Simulation summary

hydrogen-terminated silicon (111) with one Si-H bond per top-layer atom, etch step (*Si)GeH2(OH) + H2O(g) → *SiH + GeH2(OH)2(g) (H2O breaking the last Ge-Si back bond), 1.15 nm² supercell | r²SCAN+rVV10 (remark: the reference surface relaxed to a lower form) | length of the new silicon–hydrogen bond in the reaction product 1.50 Å